Computed values

HISS gives Ba$_{2}$Cu in I4/mmm an average volume per atom of 42 A^3/atom.